Calculated properties

Q: What does r2SCAN+rVV10 give for a neutral missing silver atom (v_Ag) in IrAg2F6 in P-31m (27-atom host supercell, chemical potentials taken from the elemental phases) (remark: doubtful: it includes the strain energy of another functional's geometry)?
A: The formation energy is 0.34 eV.

Q: What does DFT-PBEsol give for a neutral Sr vacancy (next to 12 Al and 4 Sr) in Sr3CaAl8 in P3m1 (36-atom cell, from the pure elements)?
A: The formation energy is 1.93 eV.

Task: estimate the AM05 result for a neutral germanium-on-silicon antisite defect (Ge_Si) in SnGeSi2O8 in P-4 (24-atom host supercell, chemical potentials taken from the elemental phases) (remark: doubtful: it includes the strain energy of another functional's geometry).
Answer: formation energy 3.65 eV

Task: estimate the DFT-HSE06 result for a neutral Ga vacancy in In4Ga2PAs5 in C2 (36-atom cell, from the pure elements) (remark: doubtful: it includes the strain energy of another functional's geometry).
Answer: formation energy 4.35 eV

Task: estimate the DFT-PBEsol result for a neutral missing scandium atom (v_Sc) in GaSc3O in P63/mmc (30-atom host supercell, chemical potentials taken from the elemental phases).
Answer: formation energy 1.33 eV

Q: What does DFT-r2SCAN give for a neutral Si vacancy in MnAlSi in Pnma (24-atom cell, from the pure elements)?
A: The formation energy is 2.95 eV.

Q: What does DFT-HSE06 give for a neutral missing oxygen atom (v_O) (next to 2 Ga and 1 Sb) in Ga2MnSbO8 in Cmmm (24-atom host supercell, chemical potentials taken from the elemental phases) (remark: doubtful: it includes the strain energy of another functional's geometry)?
A: The formation energy is -0.81 eV.

Q: What does DFT-PBEsol give for a neutral La vacancy in La2Au3GaAl4 in P-4m2 (30-atom cell, from the pure elements)?
A: The formation energy is 4.28 eV.

Task: estimate the rVV10 result for a neutral missing tantalum atom (v_Ta) in TaBSe in R-3m (24-atom host supercell, chemical potentials taken from the elemental phases).
Answer: formation energy 4.15 eV

Q: What does SevenNet-0 (machine-learned potential) give for a neutral missing tellurium atom (v_Te) (3-fold site) in GeBiTe3 in P-1 (30-atom host supercell, chemical potentials taken from the elemental phases) (remark: doubtful: it includes the strain energy of another functional's geometry)?
A: The formation energy is 0.62 eV.

Task: estimate the DFT-HSE06 result for a neutral Pt interstitial in Y2Pt6P in C2/m (36-atom cell, from the pure elements) (remark: doubtful: it includes the strain energy of another functional's geometry).
Answer: formation energy 2.36 eV

Q: What does rVV10 give for neutral interstitial bromine (Br_i) in TaCl3Br in Immm (30-atom host supercell, chemical potentials taken from the elemental phases)?
A: The formation energy is 1.15 eV.

Task: estimate the TM result for a neutral antimony-on-germanium antisite defect (Sb_Ge) in Hf2GeSb in P63/mmc (32-atom host supercell, chemical potentials taken from the elemental phases) (remark: doubtful: it includes the strain energy of another functional's geometry).
Answer: formation energy 0.47 eV

Q: What does LAK give for a neutral silicon-on-zirconium antisite defect (Si_Zr) in Ti2ZrSiO8 in Cmmm (48-atom host supercell, chemical potentials taken from the elemental phases) (remark: doubtful: it includes the strain energy of another functional's geometry)?
A: The formation energy is 3.02 eV.

Q: What does mBEEF give for a neutral Ir-on-Nb antisite in NbIrNi4 in F-43m (24-atom cell, from the pure elements) (remark: doubtful: it includes the strain energy of another functional's geometry)?
A: The formation energy is 2.16 eV.

Q: What does DFT-r2SCAN give for a neutral F interstitial in Sc2InF7 in Cmmm (30-atom cell, from the pure elements)?
A: The formation energy is -2.38 eV.

Q: What does DFT-PBEsol give for a neutral B interstitial in La3Fe2Cu2Si4 in Immm (33-atom cell, from the pure elements)?
A: The formation energy is 1.43 eV.

Q: What does rVV10 give for a neutral Se vacancy (site 1 of 3) in HfSn2Se6 in P-3m1 (36-atom cell, from the pure elements) (remark: doubtful)?
A: The formation energy is 3.68 eV.

Task: estimate the DFT-PBEsol result for a neutral missing phosphorus atom (Va_P) (6-fold site) in V6HfP4 in P-6m2 (33-atom host supercell, chemical potentials taken from the elemental phases).
Answer: formation energy 3.79 eV

Task: estimate the HSE06+D3(BJ) result for neutral interstitial selenium (Se_i) in Zr2Hf3S9Se in P3m1 (45-atom host supercell, chemical potentials taken from the elemental phases) (remark: doubtful: it includes the strain energy of another functional's geometry).
Answer: formation energy 1.26 eV

Task: estimate the DFT-r2SCAN result for a neutral missing chromium atom (v_Cr) in Cr2PbK2O8 in R-3m (26-atom host supercell, chemical potentials taken from the elemental phases) (remark: doubtful).
Answer: formation energy 11.19 eV

Task: estimate the PET-OMat-S (machine-learned potential) result for a neutral tantalum-on-aluminum antisite defect (Ta_Al) (12-fold site) in Al5CoTa in P4/mmm (28-atom host supercell, chemical potentials taken from the elemental phases).
Answer: formation energy -0.11 eV

Task: estimate the DFT-r2SCAN result for a neutral missing strontium atom (v_Sr) (site 1 of 2) in BiSrO3 in R3 (30-atom host supercell, chemical potentials taken from the elemental phases).
Answer: formation energy 7.71 eV

Task: estimate the rev-vdW-DF2 result for a neutral Al vacancy (site 1 of 3) in Ti2PdAl8 in P4/mmm (44-atom cell, from the pure elements) (remark: doubtful: it includes the strain energy of another functional's geometry).
Answer: formation energy 1.22 eV

Task: estimate the MACE-MPA-0 (machine-learned potential) result for a neutral Ru-on-Ta antisite (site 4 of 4) in Ta15Ru in Pm-3m (32-atom cell, Ru-rich).
Answer: formation energy -0.80 eV

Task: estimate the DFT-HSE06 result for a neutral missing sulfur atom (v_S) (site 1 of 3) in Nb2PdS6 in C2/m (27-atom host supercell, chemical potentials taken from the elemental phases) (remark: doubtful: it includes the strain energy of another functional's geometry).
Answer: formation energy 2.40 eV

Task: estimate the DFT-r2SCAN result for neutral interstitial iodine (I_i) in AgCa2O6I in R3 (30-atom host supercell, chemical potentials taken from the elemental phases).
Answer: formation energy 3.36 eV

Task: estimate the r2SCAN+D3(BJ)-ATM result for neutral hydrogen at an interstitial site (H_i) in Pd2CsF5 in C2/c (32-atom host supercell, chemical potentials taken from the elemental phases) (remark: doubtful: it includes the strain energy of another functional's geometry).
Answer: formation energy -1.12 eV

Task: estimate the DFT-r2SCAN result for a neutral Ga-on-Zn antisite in Ca2LaZn2Ga2 in R-3m (28-atom cell, from the pure elements).
Answer: formation energy -0.40 eV

Q: What does MACE-MPA-0 (machine-learned potential) give for a neutral aluminum-on-silver antisite defect (Al_Ag) (site 4 of 4) in AlAg2 in Cm (Al-rich environment, 36 atoms per supercell)?
A: The formation energy is -0.02 eV.

Q: What does SevenNet-l3i5 (machine-learned potential) give for a neutral mercury-on-cadmium antisite defect (Hg_Cd) (site 4 of 4) in Hg3Cd4MgS8 in P3m1 (48-atom host supercell, chemical potentials taken from the elemental phases)?
A: The formation energy is 1.03 eV.

Task: estimate the r2SCAN+rVV10 result for neutral interstitial chlorine (Cl_i) in TcKCl3 in Cc (40-atom host supercell, chemical potentials taken from the elemental phases) (remark: doubtful: it includes the strain energy of another functional's geometry).
Answer: formation energy -0.82 eV